DFT (r2SCAN) run on In2AlAs2Sb (space group P3m1), Sn_{Sb}, -1.6% biaxial strain in the (0001) plane (indexed on the ordered cell), 1 in 4 (remark: doubtful: the moment doesn't fit the electron count, so bands are partly filled on this k-mesh) finished: total spin moment per cell = 0.667 Bohr magnetons, largest local spin magnetic moment μ_spin = 0.140 Bohr magnetons
DFT-LDA run on rutile tin(IV) oxide(100) slab (space group P4_2/mnm), film thickness 4.8 Å finished: calculated band-gap energy = 1.7 eV [lab value: bulk SnO2 (rutile, P42/mnm): band gap = 3.7 eV]
DFT (r2SCAN) run on GaAl3P4 (space group Pmn2_1), Sn_{Al} (site 1 of 3), 8.33% Sn doping finished: calculated largest gap near EF = 1.610 eV, calculated ε(lowest unoccupied) − ε(highest occupied) = 0.000 eV
PW91 run on Sr2Ca2Al6O13 (space group Fmm2) (remark: doubtful: it includes the strain energy of another functional's geometry) finished: formation energy per atom = -3.1 eV atom⁻¹
DFT (PBEsol) run on PbSi2Ge3 (space group Imm2), As substituting for Ge (next to 2 Pb and 2 Si), 16.7% As finished: lattice parameter a = 4.032 Å, b-axis length = 12.26 Å, length of lattice vector c = 5.880 Å, average distance from the impurity site to the 4 nearest atoms = 2.586 Å, lattice volume change on a per-atom basis = 0.518 %
DFT (PBEsol) run on TaWMo(100) slab (space group Fmm2), film thickness 7.9 Å finished: specific surface energy = 3.8 J/m2
DFT (r2SCAN) run on VFe2Co(110) slab (space group P4/mmm), film thickness 8.1 Å (remark: doubtful) finished: DOS near EF (about ±0.2 eV) = 0.728 states/eV per atom, spin polarization near the Fermi level = -25.14 %, largest local spin magnetic moment μ_spin = 2.676 Bohr magnetons
HSE06@PBE run on beta-platinous iodide(001) slab, film thickness 10.2 Å finished: calculated band-gap energy = 1.2 eV